Task: estimate the DD-PBE0 on HSE06 geometries result for Ta in an interstitial position (Ta_i) in baddeleyite-type HfO2 (charge +2, spin 1/2, about C1 symmetry, nucleus: Hf with 7 O at 2.11 to 2.24 Å and 1 Ta at 2.76 Å, 2.76 Å from the atom with the most spin) (remark: hardly checked against measurements for such a metal; the isotropic part lacks core polarization).
Answer: ¹⁷⁷Hf Fermi contact hyperfine interaction 48.2 MHz and dipolar ¹⁷⁷Hf hyperfine coupling constant T (A∥ = a_iso + 2T) 9.85 MHz